Calculations on the (101) As<sub>2</sub>CsFe<sub>2</sub> surface in I4/mmm (film thickness 7.2 Å) with GGA-PBEsol yield a density of states within about 0.2 eV of the Fermi energy of 0.810 states/eV per atom, a spin polarisation in the vicinity of the Fermi level of -50.06 % and a maximum site-projected spin moment of 2.149 μ_B.
Calculations on the (100) ordered Mg<sub>0.5</sub>Zn<sub>0.5</sub>F<sub>2</sub> surface in Cmmm (film thickness 10.1 Å) with GGA-PBE yield an avg. NN distance r<sub>NN</sub> of 1.998 angstrom, a slab thickness between the outermost nuclei of 9.233 angstrom and a shortest interatomic distance of 1.921 angstrom.
Calculations on Al<sub>2</sub>O<sub>4</sub>Zn spinel with r²SCAN+D3(BJ)-ATM yield a ΔH<sub>f</sub> of -2.9 eV/atom. Measurements on it find a formation enthalpy of -2071 kJ/mol (298 K).
Calculations on a P<sub>O</sub> center (site 4 of 4) in NbO<sub>8</sub>TaY<sub>2</sub> in C2 (site fraction 1/16) with r²SCAN+rVV10 yield a net spin magnetization integrated over the cell of 1 μ_B and a maximum site-projected spin moment of 0.332 μ_B.
With MS2, we obtain for the (11-20) AlAs<sub>3</sub>GaIn surface in P3m1 (film thickness 8.2 Å) (remark: doubtful: it includes the strain energy of another functional's geometry) a surface energy of 0.7 J/m^2.
With GGA-PBEsol, we obtain for the (11-20) C<sub>2</sub>InV surface in R3m (film thickness 6.8 Å) a theoretical VBM–CBM gap of 0.2 eV.
Calculations on a (110)-cut slab of CoFe (thickness ~10 Å, Pt replacing the outermost Fe atoms) with GGA-PBE yield a density of states within about 0.2 eV of the Fermi energy of 0.890 states/eV per atom, a spin polarisation in the vicinity of the Fermi level of -56.45 % and a maximum site-projected spin moment of 2.759 μ_B.
Calculations on AlIn<sub>3</sub>N<sub>6</sub>Sc<sub>2</sub> in C2/m with GGA-PBE (remark: doubtful: it includes the strain energy of another functional's geometry) yield a ΔH<sub>f</sub> of -0.6 eV/atom.
With HSEsol, we obtain for a 2D form of BiSbSe<sub>8</sub>Ta<sub>2</sub> (remark: doubtful: it includes the strain energy of another functional's geometry) an enthalpy of mixing from the two-dimensional end members SbTaSe<sub>4</sub> and BiTaSe<sub>4</sub> of the same structure type of 0.882 meV/atom.
With GGA-PBE, we obtain for Al substituting for Si in Ge5Si in P3m1 (1 in 4) a lattice parameter a of 4.048 angstrom, a c-axis lattice parameter of 9.930 angstrom, an average distance from the dopant site to its 4 nearest neighbors of 2.488 angstrom and a relative change in mean atomic volume of 0.936 %.
Calculations on the (11-20) CGeSiSn surface in P3m1 (film thickness 3.7 Å) with PET-OMat-S (machine-learned potential) yield a surface energy of 0.7 J/m^2.
Calculations on a V<sub>F</sub><sup>0</sup> center in fluorite F<sub>2</sub>Sr in Fm-3m (F-rich environment, 24 atoms per supercell) with DFT-LDA yield a defect formation energy of 7.0 eV.
With DFT-LDA, we obtain for the (10-10) Mn<sub>3</sub>Pt surface in P6<sub>3</sub>/mmc (film thickness 8.9 Å) (remark: doubtful) a DOS at E<sub>F</sub> of 0.863 states/eV per atom.
Calculations on the (110) surface of rock-salt SrTe in Fm-3m (9.4 Å film) with PET-OMat-S (machine-learned potential) yield a surface energy of 0.5 J/m^2.
Calculations on HfSnGeSi3N8 in Pm with GGA-PBEsol yield an atomic volume of 13 Å^3/atom.
With PW91, we obtain for a S<sub>Cl</sub> center in rock-salt ClCs in Fm-3m (site fraction 1/16) (remark: doubtful: it includes the strain energy of another functional's geometry) a substitutional energy of 3.5 eV.
With vdW-DF-cx, we obtain for BaSrTi2O6 in Pm a theoretical largest gap near E<sub>F</sub> of 1.822 eV and a theoretical energy of the lowest unoccupied state relative to the highest occupied state of 1.822 eV. As measured, Ba0.5Sr0.5TiO3 (alloy, Pm-3m) has an optical gap of 3.05 eV (film, spin-coated at 5500 rpm on Si, annealed at 850 C, Tauc plot from reflectance).
Calculations on a V<sub>Hf</sub><sup>0</sup> center (site 2 of 2) in Hf<sub>2</sub>O<sub>8</sub>SiSn in Imm2 (24-atom supercell, elemental reference states) with r²SCAN (remark: doubtful: it includes the strain energy of another functional's geometry) yield a defect formation energy of 17.3 eV.
Calculations on the (11-20) C<sub>2</sub>SiTa surface in R3m (film thickness 9.6 Å) with GGA-PBE yield an E<sub>vac</sub> − E<sub>F</sub> of 3.8 eV.
With Stillinger-Weber (force field), we obtain for ordered Zn<sub>0.75</sub>Cd<sub>0.25</sub>S in P-43m an atomic volume of 21 Å^3/atom.
Calculations on the (11-20) ordered Zn<sub>0.5</sub>Cd<sub>0.5</sub>Se surface in R3m (film thickness 8.3 Å) with DFT-LDA yield a conduction band minimum below the vacuum level of 4.4 eV.
With GGA-PBE, we obtain for the (11-20) AuIn<sub>2</sub>Ni<sub>2</sub> surface in P3m1 (film thickness 6.4 Å) an E<sub>vac</sub> − E<sub>F</sub> of 4.3 eV.
With HSE06@PBE, we obtain for the (11-20) CdPbS<sub>2</sub> surface in R-3m (film thickness 8.0 Å) a theoretical VBM–CBM gap of 2.0 eV.
With SevenNet-0 (machine-learned potential), we obtain for ordered Hf<sub>0.6</sub>Zr<sub>0.4</sub>N in C2/m a bulk modulus K of 273 GPa.
Calculations on Al<sub>5</sub>Cu<sub>2</sub>Ni<sub>2</sub>Pt in P3m1 with DFT-LDA yield a ΔH<sub>f</sub> of -0.5 eV/atom.
With r²SCAN, we obtain for a V<sub>Si</sub><sup>0</sup> center (5-fold site) in CeIr<sub>2</sub>Si<sub>2</sub> in P4/nmm (30-atom supercell, elemental reference states) (remark: doubtful: it includes the strain energy of another functional's geometry) a defect formation energy of 3.9 eV.
Calculations on the (100) surface of LaSn2 in Cmmm (4.5 Å film) with GGA-PBEsol yield an avg. NN distance r<sub>NN</sub> of 3.085 angstrom, a slab thickness between the outermost nuclei of 3.325 angstrom and a shortest interatomic distance of 2.963 angstrom.
With HSE, we obtain for a (001) film of SrSi2 (about 8 Å thick) a theoretical VBM–CBM gap of 0.0 eV.
With PET-OMAD-S (machine-learned potential), we obtain for HfN<sub>2</sub>W in P-6m2 an atomic volume of 11 Å^3/atom.
With MACE-MPA-0 (machine-learned potential), we obtain for an Ag<sub>Zn</sub> center (site 5 of 5) in MgO<sub>6</sub>Zn<sub>5</sub> in Cm (site fraction 1/15) a substitutional energy of 3.1 eV.
Calculations on the (0001) Ni3Sn-type Al<sub>3</sub>La surface (film thickness 9.2 Å) with GGA-PBEsol yield an E<sub>vac</sub> − E<sub>F</sub> of 3.3 eV.
Calculations on a 2D form of As<sub>2</sub>Te<sub>3</sub> in C2/m (3L) with r²SCAN+D3(BJ) yield a theoretical VBM–CBM gap of 0.6 eV. Experimentally, bulk As2Te3 (C2/m) has a band gap of 1.0 eV (298 K).